LAK with a full core hole on r2SCAN geometries run on amorphous InGaZnO4 with a low mass density of 4.75 g cm⁻³, O atom (neighbours Zn at 2.00 Å (which has 4 O), In at 2.03 Å (6 O), In at 2.09 Å (5 O); 3.78 Å from the defect) at an O vacancy (charge 0; the missing O was bonded to 3 In; nearest metals In at 1.9 Å, In at 2.1 Å, In at 2.4 Å, Ga at 3.3 Å and Ga at 3.6 Å), convolved with a 1 eV broadening function, energies calibrated on the observed peak of ZnO (remark: such values missed their lab check; a learned potential made the glass) finished: onset of the O K-edge absorption (where the cross-section reaches 0.25 Mb) = 531.01 eV, centroid of the O K-edge absorption (over 528 to 548 eV) = 538.25 eV, peak energy of the O K-edge absorption (1st of 3 peaks) = 534.8 eV, peak energy of the O K-edge absorption (2nd of 3 peaks) = 538.5 eV, peak energy of the O K-edge absorption (3rd of 3 peaks) = 545.8 eV